DFT results

Sc₂IrCo (Fm3̄m), neutral cobalt-on-iridium antisite defect, 32-atom cell; WC; electronic DOS in a window of about ±0.4 eV centered on the Fermi energy 0.440 states/eV per atom; spin polarization around the Fermi energy 13.25 %; net spin magnetisation per cell 2.432 μ_B; maximum atom-resolved spin moment 0.554 μ_B
ScNbB₃ (001) surface (Cmcm), 9.3 Å film; HSE06; electronic DOS in a window of about ±0.2 eV centered on the Fermi energy 0.273 states/eV per atom